Within HSE06 hybrid DFT, W on Hf's site next to a vacancy of O in monoclinic HfO2 (P21/c) (charge +1, spin 1/2, on the O site with 4 Hf at a mean 2.20 Å, about C1 symmetry, nucleus: W with 6 O at 1.94 to 2.21 Å, part of the defect and with the most spin) (remark: transition-metal guests' couplings missed their lab check; much of the isotropic part may be the PAW potential's error; the PAW potential made test molecules' isotropic parts too large; the orbital term is left out, and may be large; the isotropic part lacks core polarization; in a test radical the isotropic part was over 25% off the all-electron value) is found to have a ¹⁸³W hyperfine tensor principal value of smallest magnitude of -97.0 MHz, a principal ¹⁸³W hyperfine coupling constant (second largest in magnitude) of -129 MHz and a ¹⁸³W hyperfine coupling Azz (principal component with the largest absolute value) of -208 MHz.